{"formula": "monoclinic Mg2STe(010) surface", "sg": "Cm", "case": "8.7 Å film", "xc": "DFT-HSE06", "conduction band minimum below the vacuum level [eV]": 3.05}
{"formula": "tetragonal digallium pentatelluride(100) surface", "sg": "I4/m", "case": "7.9 Å film", "xc": "DFT-PBEsol", "VBM depth below vacuum [eV]": 5.29}
{"formula": "monoclinic Sr2HfZrO6(001) surface", "sg": "P21/c", "case": "5.9 Å film", "xc": "DFT-PBE", "conduction band minimum below the vacuum level [eV]": 1.79}
{"formula": "TiSiO4", "sg": "P2/c", "case": "(001) surface, 8.9 Å film", "xc": "DFT-PBE", "remark": "doubtful: it includes the strain energy of another functional's geometry", "γ_surf [J/m^2]": 1.08}
{"formula": "tetragonal tantalum tetratelluride(110) surface", "sg": "P4/mcc", "case": "18.4 Å film", "xc": "PET-OMAD-S (machine-learned potential)", "γ_surf [J/m^2]": 0.23}
{"formula": "rhombohedral InScZnO4", "sg": "R3m", "xc": "DFT-PBEsol", "average volume per atom [Å^3/atom]": 12.5}
{"formula": "rhombohedral K2BiSbO6", "sg": "R3", "xc": "PBEsol+D3", "VRH shear modulus G [GPa]": 27.54, "VRH Young's modulus [GPa]": 72.30, "max. Γ phonon freq. (computed cell) [1/cm]": 596.5, "ΔE_mix vs. R-3 KSbO3 and R-3 KBiO3 [meV atom⁻¹]": 1.244, "Poisson's ratio (Hill)": 0.313, "aggregate compressional wave velocity V_P [km/s]": 4.451}
{"formula": "orthorhombic In5Sb4Bi", "sg": "Imm2", "xc": "SevenNet-0 (machine-learned potential)", "VRH shear modulus G [GPa]": 11.99, "VRH Young's modulus [GPa]": 32.36, "Poisson's ratio (Hill)": 0.349}
{"formula": "hexagonal Ca6Ag6As5P", "sg": "P-6", "xc": "DFT-PBEsol", "average volume per atom [Å^3/atom]": 20.4}
{"formula": "tetragonal GeSc2Te4(100) surface", "sg": "I-4m2", "case": "8.9 Å film", "xc": "DFT-PBEsol", "remark": "doubtful: it includes the strain energy of another functional's geometry", "γ_surf [J/m^2]": 0.36}
{"formula": "WCr3O8", "sg": "Cmmm", "xc": "DFT-PBEsol", "DOS near E_F (about ±0.4 eV) [states/eV per atom]": 0.291, "spin polarization near the Fermi level [%]": 69.01, "maximum atom-resolved spin moment [Bohr magnetons]": 2.491}
{"formula": "ScBi2FeO6", "sg": "R3", "case": "neutral O vacancy (site 1 of 2), 30-atom cell", "xc": "DFT-r2SCAN", "remark": "not the ground state; doubtful: the moment doesn't fit the electron count, so bands are partly filled on this k-mesh", "theoretical max. energy gap near E_F [eV]": 0.457, "theoretical energy gap between occupied and unoccupied states [eV]": 0.000}